{"compound": "Al7 F1 O16 Sr6", "space_group": "I-42d", "system": "O(F)", "method": "HSE06 hybrid DFT", "remark": "further charges may be stable", "acceptor ionization energy (0/-) [eV]": 3.27, "(0/-) thermodynamic transition level below the conduction band edge [eV]": 1.99}
{"compound": "Ag3 Br8 Sb1", "space_group": "R-3m", "method": "r2SCAN+rVV10", "volume [Å^3/atom]": 28.0}